Computed values

crystal & system & functional & remark & minimum Zn–O bond length [Å] & maximum bond distance r_max(Zn–O) [Å] \\
\hline
hydroxylated w-ZnO(0001) with a bridging OH coverage of 5.6 nm⁻² & surface Zn atom (bonded to 4 O; 1.3 Å below the adsorbate-free surface's top heavy atom) beside adsorbed atomic O, coverage = 0.92/nm2 & r2SCAN+rVV10 & the slab has an unscreened polarization field; a bond of the surface opens & 1.95 & 2.11 \\